Simulation summary

- YIn2Ga3N6 [P31m]: GFN1-xTB (tight binding) shear modulus (Hill average) 21.91 GPa, Young's modulus (Hill average) 60.31 GPa, highest zone-centre vibration of the computed cell 591.3 cm⁻¹, Poisson's ratio (Hill average) 0.376